Calculated properties

[PBEsol+DMFT] hexagonal ordered Ta0.5Nb0.5Co2 (space group P-6m2, No. 187): maximum long-time d-shell magnetic moment in the paramagnetic phase = 0.375 Bohr magnetons, largest instantaneous d-shell magnetic moment = 1.758 Bohr magnetons
[PBEsol+DMFT] LaScFe2O6 (space group R3), neutral Sc-on-Fe antisite (site 1 of 2), 40-atom cell: maximum long-time d-shell magnetic moment in the paramagnetic phase = 4.670 Bohr magnetons, largest instantaneous d-shell magnetic moment = 4.700 Bohr magnetons
[PBEsol+DMFT] monoclinic CoCrP2 (space group P2_1/m, No. 11): maximum long-time d-shell magnetic moment in the paramagnetic phase = 0.325 Bohr magnetons, largest instantaneous d-shell magnetic moment = 1.902 Bohr magnetons
[PBEsol+DMFT] orthorhombic MoCo2 (space group Cmcm, No. 63), (001) facet, film thickness 4.1 Å: maximum long-time d-shell magnetic moment in the paramagnetic phase = 0.426 Bohr magnetons, largest instantaneous d-shell magnetic moment = 1.806 Bohr magnetons, quasiparticle mass renormalization = 1.623